Task: estimate the r2SCAN+rVV10 result for the (213̄0) 180° domain wall in wurtzite Al₀.₂₅₀Ga₀.₇₅₀N (IDB*, kink density 1 per 2.5 cells, wall displacement via kink migration, single random-alloy realization, 216 sites) (remark: not checked against measurements).
Answer: EDW 374 mJ/m²

Task: estimate the r2SCAN+rVV10 result for the reaction O-H* + RuCpEt(CO)2 → O-Ru(C5H5)(CO)2* + C2H6 (RuCpEt(CO)2 = dicarbonyl(cyclopentadienyl)(ethyl)ruthenium) on Cu₂O(100) with a bridging OH density of 5.6 nm⁻², as a model of the native oxide on Cu (1.43 nm² supercell).
Answer: Bader charge on the reacting O atom in the transition state -1.10 e, Bader charge on the reacting H atom in the transition state 0.11 e, Bader charge on the reacting Ru atom in the transition state 0.90 e and Bader charge on the reacting C atom in the transition state -0.08 e